{"compound": "HgGa4P4Se", "space_group": "R3m", "system": "La incorporated on the Hg sublattice, at the chemical potential limit most favorable to the defect", "method": "r2SCAN with HSE06 band edges", "formation energy with Fermi level at valence band top (charge +1) [eV]": 1.50, "formation energy with Fermi level at valence band top (charge -1) [eV]": 4.26}
{"compound": "MnHfO3", "space_group": "R-3", "system": "(0001) surface plane, terminated by Mn over 3 O", "method": "r2SCAN+U", "moment within spheres of topmost atoms (Mn) [μB]": 3.95}
{"compound": "Ca2Cu3O5", "space_group": "Cmmm", "system": "(100) surface plane, terminated by Ca2Cu3O5 over Ca2Cu3O5", "method": "r2SCAN", "outer atoms move out from slab middle (Cu) [Å]": -0.03, "outer atoms move out from slab middle (O) [Å]": -0.03, "outer atoms move out from slab middle (Ca) [Å]": -0.15}
{"compound": "BeS", "space_group": "P-3m1", "method": "r2SCAN+rVV10", "computed layer band gap [eV]": 4.30, "computed layer least direct gap [eV]": 5.30}